BEEF-vdW predicts that hexagonal Ga12 Pt7 Sr2 in P-6 has an energy of formation of -0.65 eV per atom. DFT-r2SCAN gives Ti6AlSb in Pm-3 a largest atomic moment of 0.79 μB, a magnetisation of 0.58 T, a size of the spin polarisation at Fermi level of 0.00 % and a lead of parallel spins over the best other order of 7 meV per magnetic atom. r2SCAN+rVV10 gives orthorhombic cesium antimony chloride in Pnma a net moment of 0.00 μB per atom. r2SCAN+rVV10 gives hexagonal Ag1 Al2 Cu1 O4 in P-6m2 a bulk modulus of 185 GPa. DFT-HSE06 gives tetragonal As1 Cu1 Ga2 Te2 in I-4m2 a theoretical least direct gap of 0.87 eV and a theoretical band gap with spin-orbit coupling of 0.68 eV. DFT-r2SCAN predicts that Li2IrO3 in C2/c (no spin) has a density of 7.95 g/cm³ and a cohesive energy of 4.69 eV/atom. r2SCANh predicts that triclinic Ag3 Bi1 Te4 in P-1 has a volume of 28.1 Å³ per atom. optB86b-vdW gives cadmium metagermanate ilmenite in R-3 a density of 6.73 g/cm³ and an energy above competing phases of 3 meV/atom. Experiment gives CdGeO3 (diopside type, C2/c) a density of 5.7 g/cm³ (direct density measurement). DFT-r2SCAN gives β-USi2 in P6/mmm a mean energy of a set of vacancies of 1.09 eV. DFT-r2SCAN gives TiP-type HfAs a volume of 19.8 Å³ per atom. r2SCAN+rVV10 gives a neutral missing tellurium atom in tetragonal Ag1 K1 Te1 in P4/nmm (Te-rich) a defect formation energy of 2.69 eV. r2SCAN+rVV10 gives monoclinic Ag2 Ge1 Hg1 Se3 Te1 in Cm a bulk modulus of 38 GPa. DFT-r2SCAN predicts that rhombohedral Bi1 Gd1 S3 in R3c has a volume of 26.9 Å³ per atom. DFT-r2SCAN predicts that a (010)-oriented surface of orthorhombic C1 N3 Ti8 in Cmmm (remark: on (010), next to Ti) has a barrier to splitting adsorbed NH3 in r2SCAN of 0.34 eV, a transition-state energy for splitting NH3 in r2SCAN of -0.849 eV and an energy of NH3's fragments side by side in r2SCAN of -3.43 eV. DFT-r2SCAN predicts that CdZnGe2Sb4 in I-4 has a density of 5.60 g/cm³, an energy above competing phases of 33 meV/atom and a cohesive energy of 2.59 eV/atom. DFT-r2SCAN predicts that cubic Co1 Si1 V6 in Pm-3 has a bulk modulus of 205 GPa.